Calculated properties

Crystal, Case, Functional, Hirshfeld charge of the phosphorus atom [e], Hirshfeld charge on each terminal H atom bonded to the central P [e], Hirshfeld partial charge of the ethoxo group [e], Hirshfeld ρs(P), Hirshfeld spin population on each terminal H atom bonded to the central P, Hirshfeld spin on the OEt group
gaseous PH2(OEt)⁺, "doublet, cation of: ethoxyphosphine", ωB97X-D3(BJ), 0.58, 0.10, 0.24, 0.66, 0.05, 0.23